First-principles data

ordered MnPt5As0.5P0.5 in #139 / PBEsol / net magnetization 0.64 μ_B/atom